formula	case	method	remark	U_eff (q = +1) [eV]	U_eff (q = 0) [eV]
interstitial O near the a-HfO$_2$/a-Al$_2$O$_3$ interface	at a depth of 1.7 Å in amorphous Al$_2$O$_3$ from interface 1, bonded to 2 Al + 1 Hf for q = +2 and to 3 Al for q = -2	HISS	one site in one model; the defect moves or rebonds away from this site; its depth differs with its charge; the same calculation in HSE06 missed its lab check	0.31	1.54